First-principles data

compound; system; functional; remark; binding energy (positive if bound) relative to a free NH radical, charge +2 before and after [eV]; binding energy (positive if bound) relative to a free NH radical, charge +1 before and after [eV]; binding energy (positive if bound) relative to a free NH radical, charge 0 before and after [eV]; Eb vs. free NH radical (EF = E_VBM of a-HfO2, positive if bound) [eV]; binding energy relative to an isolated NH radical (positive if bound) with the Fermi level at midgap of amorphous HfO2 [eV]; energy gained on binding a free NH radical with the Fermi level at the bottom of the amorphous HfO2 conduction band [eV]
O vacancy decorated with NH near the interface of amorphous HfO2 on amorphous SiO2; 5.5 Å deep in a-SiO2, measured from interface 1; HISS; "one site in one model; not checked against measurements"; 2.79; 4.71; 4.74; 2.79; 4.74; 4.74